We ran r2SCAN+D3(BJ) on beta-indium(II) selenide (under biaxial strain of -2% in the (0001) plane) and found that its lowest zone-center optical phonon frequency (negative if imaginary) is 16.20 cm^-1. We ran r2SCAN+SOC on Ta₆S [P-1, no. 2] (remark: doubtful: it includes the strain energy of another functional's geometry) and found that its formation enthalpy is -0.33 eV atom⁻¹. We ran PBEsol on LaAuGa₆ [P4/mmm, no. 123] (under biaxial strain of +3% in the (001) plane) and found that its average volume per atom is 20.2 Å3/atom. When Sb₂STe₂ [P2/m, no. 10] is calculated with BEEF-vdW, the formation enthalpy is -0.14 eV atom⁻¹. When C₆H₈O₄ [P1, no. 1] (under biaxial strain of +1.2% in the (010) plane) is calculated with HSE06+D3, the distance from O to its farthest first-shell neighbor is 1.435 Å. When tantalum(IV) selenide [P-6m2, no. 187] (under biaxial strain of +3% in the (0001) plane) is calculated with r2SCAN+D3(BJ), the εzz (z normal to the (0001) plane) is -1.178 %. We ran HSEsol on LuAgSe₂ [P-42₁m, no. 113] and found that its computed electronic band gap is 1.85 eV. When Ca₂LaYIn₄Si₄ [C2/m, no. 12] is calculated with PBEsol, the average volume per atom is 23.9 Å3/atom. We ran r2SCAN+SOC on Ba5SrLa2Cd8 [I4/mmm] and found that its computed electronic band gap is 0.00 eV. When CuAl₂NSe₂ [I-4m2, no. 119] is calculated with PET-MAD-S 1.6 (machine-learned potential), the formation enthalpy is -0.81 eV atom⁻¹. When ordered GaSe₀.₅S₀.₅ [Cm, no. 8] is calculated with r2SCAN+D3(BJ), the aggregate shear-wave velocity VS is 1.947 km s⁻¹ and the elastic Debye temperature θD is 225.2 K. We ran r2SCAN on Ni₂W₂Si₃Ge [P4mm, no. 99] and found that its average volume per atom is 13.0 Å3/atom. When HfAl2F8 [C2/m] (on the lattice of HfGa2F8) is calculated with r2SCAN, the elastic Debye temperature θD is 368.9 K. When BaAl2Hf2O8 [P-3] (on the lattice of BaAl2Ti2O8) is calculated with evGW0@PBEsol, the computed electronic band gap is 6.36 eV. When ZrNi₄S₄ [I-42m, no. 121] is calculated with PBEsol, the C33 is 151.7 GPa, the C44 is 22.51 GPa, the ν_VRH is 0.399, the polycrystalline longitudinal elastic wave velocity vl is 5.373 km s⁻¹, the aggregate shear-wave velocity VS is 2.203 km s⁻¹ and the elastic Debye temperature θD is 293.5 K. When FrKAlAgCl6 [F-43m] is calculated with HSE06, the computed electronic band gap is 3.82 eV. When TaW2CN2 [P3m1] is calculated with PET-OMat-S (machine-learned potential), the C44 is 160.6 GPa, the ν_VRH is 0.266, the polycrystalline longitudinal elastic wave velocity vl is 6.323 km s⁻¹, the aggregate shear-wave velocity VS is 3.568 km s⁻¹ and the elastic Debye temperature θD is 536.6 K. We ran r2SCAN on LaPdZn [Pnma] (-2% uniaxial strain along [001]) and found that its unit cell dimension a is 7.192 Å, its lattice constant b is 4.506 Å, its c is 7.952 Å, its mass per unit volume is 8.008 g/cm^3, its mean distance to the closest neighbouring atom is 2.776 Å and its shortest Zn–neighbor distance in the first coordination shell is 2.688 Å. We ran LAK on Ti₂MoNi [Fm-3m, no. 225] and found that its average DOS within approximately ±0.2 eV of the Fermi level is 0.456 states/eV per atom and its average band velocity magnitude at EF is 3.547 10⁵ m/s. We ran HSE06 on Fe₄MnRuPt₄Ni₂ [P4mm, no. 99] (remark: doubtful) and found that its formation enthalpy is -0.38 eV atom⁻¹. We ran LDA on carbon dioxide-III (under 2 GPa) and found that its computed lowest direct band-gap energy E_dir is 7.200 eV. When LaAlO3 [Pm-3m] (on the lattice of LaTiO3) is calculated with PET-OMat-S (machine-learned potential), the lowest zone-center optical phonon frequency (negative if imaginary) is -54.77 cm^-1. When Co₃Cu [P-6m2, no. 187] is calculated with PET-OMat-S (machine-learned potential), the average volume per atom is 11.1 Å3/atom. We ran HSE06 on In₆TaVO₈ [Pmm2, no. 25] (under biaxial strain of +0.8% in the (001) plane) and found that its unit cell dimension a is 5.972 Å, its lattice constant b is 7.942 Å, its c is 6.742 Å, its mass per unit volume is 5.446 g/cm^3, its mean distance to the closest neighbouring atom is 2.010 Å and its shortest Ta–neighbor distance in the first coordination shell is 1.841 Å.